Calculated properties

| Crystal | Space group | Case | Method | Remark | Ionization potential [eV] | measured |
|---|---|---|---|---|---|---|
| anatase-type ZrO$_2$(110) surface | I4$_1$/amd | film thickness 7.1 Å | GGA-PBE | - | 5.86 | - |
| ScSbSeTe$_2$ | - | two-dimensional crystal | RPBE | doubtful | 4.15 | - |
| keatite (SiO2) | P43212 | (001) surface, 4.6 Å film | GGA-PBEsol | - | 6.58 | SiO2 (amorphous): ionisation energy 9.4 eV |
| ZnHgTe2 | R3m | (11-20) surface, 4.5 Å film | PBEsol+D3(BJ) | - | 5.26 | - |
| ordered Cd$_{0.8}$Zn$_{0.2}$Te(11-20) surface | R3m | film thickness 6.8 Å | optB88-vdW | - | 5.39 | - |
| ordered GeS$_{0.5}$Se$_{0.5}$ | - | two-dimensional crystal | r2SCAN meta-GGA | - | 4.45 | - |
| GaN | - | (10-10) thin film, roughly 11 Å in thickness, outermost Ga sites occupied by Sc | vdW-DF-cx | - | 3.15 | - |
| ordered Sb$_2$Se$_{2.5}$S$_{0.5}$ | Pmn2$_1$ | two-dimensional crystal, 1 layer thick | PBE+D3(BJ) | doubtful | 5.17 | - |